Formula; System; Functional; Remark; Initial-state contribution to the O 1s binding energy shift from the average over O atoms in the defect-free film [eV]; ΔEB(O 1s, initial state) with respect to the same site in the defect-free cell [eV]
low-density amorphous InGaZnO4 (5.24 g/cm³); "O atom (bonded to 2 In, 1 Ga and 1 Zn; 2.70 Å from the defect) at an O vacancy holding two H (charge 0; as two H on metals; the missing O was bonded to 2 In and 1 Ga; nearest metals Ga at 1.8 Å, In at 2.3 Å, In at 2.4 Å, Ga at 3.2 Å and Ga at 3.4 Å)"; DFT-r2SCAN; "not checked against measurements; a learned potential made the glass; with the core hole its sign may differ"; 0.15; -0.33